DFT results

HSE06@PBE gives a (110)-oriented beta-SiC surface (10.9 Å film, hydrogen-capped) an IP of 5.67 eV.
HSE06 predicts that a neutral As vacancy in In3P2As (P3m1) (24-atom cell) (remark: doubtful) has a net magnetic moment of the simulation cell (spin only) of 0.500 μB and a highest spin magnetic moment among all atomic sites of 0.059 μB.
PBEsol gives Li substituting for Zn in ZnIn2S4 (I41/amd) (1 in 4) (remark: doubtful: the moment doesn't fit the electron count, so bands are partly filled on this k-mesh) a net magnetic moment of the simulation cell (spin only) of 0.772 μB and a highest spin magnetic moment among all atomic sites of 0.041 μB.
PBEsol predicts that the (010) surface of Ge2Sb2Te5 (Cm) (6.1 Å film) has an electron affinity χ of 3.77 eV.
PBEsol gives In4As3P (P-43m, No. 215) a mean atomic volume of 27.5 Å^3/atom.
PBE+D3(BJ) gives an ultrathin sheet of alpha-TiCl3 (1 layer) a ΔEf of -1.66 eV per atom.
PBEsol predicts that Nb substituting for Ti in HfTiO4 (P21) (12.5% Nb) (remark: doubtful) has a net magnetic moment of the simulation cell (spin only) of 1 μB.
r2SCAN predicts that a (11-20)-oriented BeZn2S3 surface (P3m1, No. 156) (3.7 Å film) has a calculated band-gap energy of 3.94 eV.
PBE gives B4P3N (Pm-3m, No. 221) a bulk modulus of 182 GPa.
PBE+U predicts that a Si-for-Al substitution in Bi2FeAlO6 (R3, No. 146) (1 in 4) has a calculated largest gap near EF of 1.425 eV and a calculated occupied-unoccupied gap of 0.000 eV.
PBE gives TiO2 (anatase) a calculated band-gap energy of 2.10 eV. When it is measured, the band gap is 3.2 eV (anatase, bulk value).
PBE gives a neutral Sb monovacancy in Na3Sb (Cmcm, No. 63) (under -1.2% of biaxial strain in the (11-20) plane, 32-atom cell) (remark: doubtful: the moment doesn't fit the electron count, so bands are partly filled on this k-mesh) a net magnetic moment of the simulation cell (spin only) of 0.739 μB and a highest spin magnetic moment among all atomic sites of 0.101 μB.
PBE gives CaSi2 (P4332, No. 212) a lattice constant a of 6.378 angstrom.
r²SCAN+rVV10 gives β-ThNi2P2 a DOS within ~0.4 eV of EF of 0.390 states/eV per atom.
LDA gives the (11-20) surface of CdMgSSe (R3m) (4.2 Å film) an electron affinity χ of 3.79 eV.
SevenNet-0 (machine-learned potential) predicts that Ni6GeSi5 (Pm) has an isotropic shear modulus μ (Hill approximation) of 32.73 GPa and a Hill-averaged Young's modulus of 92.29 GPa.